hexagonal WB₂(0001) on top of monoclinic V₂O₅(001) was studied in r²SCAN+rVV10, where its shortest distance across the interface equals 2.02 Å and its potential step due to the interface dipole equals -2.30 eV.

Within HSE06 with spin–orbit coupling, InAs0.8125P0.1875/InAs on AlAs0.0625Sb0.9375(001) is found to have an Ec(InAs) - Ec(InAs₀.₈₁₂₅P₀.₁₈₇₅) of -0.0781 eV, an Ev(InAs₀.₈₁₂₅P₀.₁₈₇₅) - Ev(InAs) of -0.0410 eV, a computed Eg(InAs₀.₈₁₂₅P₀.₁₈₇₅) of 0.346 eV and a computed Eg(InAs) of 0.227 eV.

cubic GaSb(111)A on top of rhombohedral Ga₂O₃(0001) was studied in r²SCAN+rVV10, where its work of separation equals 0.832 J/m², its shortest distance across the interface equals 2.08 Å and its potential step due to the interface dipole equals 0.416 eV.

Within r²SCAN+rVV10, Cmcm FeAl6(100) on R-3m CdCN2(01-12) (remark: this method failed a lab check: work of separation) is found to have a work of separation of 1.22 J/m².

Within r²SCAN+rVV10, B1 LaBi(100) on top of tetragonal Ga₂AsP(100) [zincblende (110)] is found to have a shortest distance across the interface of 2.64 Å and a potential step due to the interface dipole of -0.824 eV.

face-centered cubic Rh(100) on top of cubic GaSb(100) was studied in r²SCAN+rVV10, where its shortest distance across the interface equals 2.43 Å and its potential step due to the interface dipole equals 0.120 eV.

bcc Cr(100) on top of cubic SrHg(100) was studied in r²SCAN+rVV10, where its work of separation equals 1.87 J/m², its shortest distance across the interface equals 2.70 Å and its contact potential across the interface equals -0.0674 eV.

tetragonal SrWO₄(001) on top of tetragonal In₂S₃(001) was studied in r²SCAN+rVV10, where its work of separation equals 0.701 J/m², its shortest distance across the interface equals 2.27 Å and its potential step due to the interface dipole equals -0.710 eV.

a cubic SrS(100)/tetragonal SnO₂(110) stack, coincidence cell 2 was studied in r²SCAN+rVV10 with HSE06 band edges, where its Ev(SrS) - Ev(SnO₂) equals 1.96 eV and its Ec(SrS) - Ec(SnO₂) equals 2.52 eV.

Within r²SCAN+rVV10, P63/mmc Mg(0001) on P63/mmc Tb(0001) is found to have a work of separation of 1.84 J/m², a shortest distance across the interface of 3.18 Å and a contact potential across the interface of 0.531 eV.

Within r²SCAN+rVV10, orthorhombic Nb₃B₄(001) on top of cubic YNiBi(100) is found to have a shortest distance across the interface of 2.14 Å and a potential step due to the interface dipole of 0.531 eV.

Within r²SCAN+rVV10 with HSE06 band edges, a cubic ZnTe(110)/α-SrTa₂O₆(001) stack is found to have an Ev(ZnTe) - Ev(SrTa₂O₆) of 3.07 eV and an Ec(ZnTe) - Ec(SrTa₂O₆) of 0.302 eV.

Within r²SCAN+rVV10 with HSE06 band edges, monoclinic HfZrO₄(001) [ferroelectric hafnia (100)] contacted by face-centered cubic Al(110), coincidence cell 4 (remark: this method failed a lab check: a barrier's change between two metals on one substrate) is found to have an n-type Schottky barrier height of 1.17 eV and a p-type Schottky barrier height of 4.55 eV.

body-centered cubic Mo(110) on top of orthorhombic SrGd₂O₄(100) was studied in r²SCAN+rVV10 (remark: this method failed a lab check: work of separation), where its work of separation equals 1.01 J/m².

monoclinic XeF₃(010) on top of orthorhombic Te₂SO₇(010) was studied in r²SCAN+rVV10, where its work of separation equals 0.152 J/m², its shortest distance across the interface equals 2.77 Å and its potential step due to the interface dipole equals -0.340 eV.

SnS2 on MoSi2N4 was studied in r²SCAN+rVV10, where its E_bind equals 16.1 meV Å⁻², its d_interlayer equals 3.34 Å and its interface dipole barrier equals 0.0982 eV.

Within r²SCAN+rVV10 with HSE06 band edges, ε-GaSe(0001) contacted by hexagonal Mg(0001) (remark: this method failed a lab check: a barrier's change between two metals on one substrate) is found to have an n-type Schottky barrier height of 0.276 eV and a p-type Schottky barrier height of 1.50 eV.

tetragonal ZnSnAs₂(101) contacted by hexagonal close-packed Lu(10-10) was studied in r²SCAN+rVV10 with HSE06 band edges (remark: this method failed a lab check: a barrier's change between two metals on one substrate), where its n-type Schottky barrier height equals 0.152 eV and its p-type Schottky barrier height equals 0.492 eV.

Within r²SCAN+rVV10, tetragonal MoB(001) on top of tetragonal Sn(100) is found to have a work of separation of 2.16 J/m², a shortest distance across the interface of 2.57 Å and a contact potential across the interface of 0.628 eV.

HfSe₃ in bilayer form was studied in r²SCAN+rVV10, where its normal interface stiffness (Knn) equals 58.7 GPa/nm, its shear stiffness Ks equals 16.0 GPa/nm and its interlayer gap measured between outermost atom centers equals 3.20 Å.

amorphous Si0.8Ta0.2O1.28N0.55 on GaN was studied in r²SCAN with hybrid band edges (remark: a learned potential made the glass), where its valence band offset (hole barrier) equals 0.862 eV.

a Ba(110) coating on TaN-terminated Ta₂N(10−11) was studied in r²SCAN+rVV10, where its work of separation equals 1.71 J/m², its adhesion energy Wad (capped at twice the metal's surface energy) equals 0.798 J/m², its wetting angle θ equals 0 degrees and its vertical distance across the interface equals 2.01 Å.

Within r²SCAN+rVV10, monoclinic Pb₂O₃(100) on top of rhombohedral SrCN₂(01-12) is found to have a work of separation of 0.835 J/m², a shortest distance across the interface of 2.55 Å and a potential step due to the interface dipole of 0.233 eV.

Within r²SCAN+rVV10 with HSE06 band edges, an orthorhombic GdAlO₃(110)/orthorhombic BeSiN₂(010) stack (remark: 4f levels left out) is found to have an Ev(GdAlO₃) - Ev(BeSiN₂) of -1.95 eV and an Ec(GdAlO₃) - Ec(BeSiN₂) of -1.62 eV.